First-principles data

Q: What does r2SCAN shifted to the HSE06 gap give for the gadolinium yttrium silver oxide GdYAg$_{2}$O$_{4}$ in P-3m1?
A: The long-wavelength refractive index is 2.09, the optical permittivity ε$_{opt}$ is 4.37, the real part of the complex refractive index at 589 nm is 2.16, the optical anisotropy Δn in the long-wavelength limit is 0.070, the 589 nm birefringence is 0.092 and the reciprocal dispersive power is 20.

Q: What does r2SCAN shifted to the HSE06 gap give for the calcium zinc arsenide Ca$_{2}$ZnAs$_{2}$ in Ibam?
A: The long-wavelength refractive index is 3.01, the optical permittivity ε$_{opt}$ is 9.07, the real part of the complex refractive index at 589 nm is 3.57, the optical anisotropy Δn in the long-wavelength limit is 0.102, the 589 nm birefringence is 0.179 and the direct optical absorption onset E$_{onset}$ at 1 μm⁻¹ is 1.77 eV.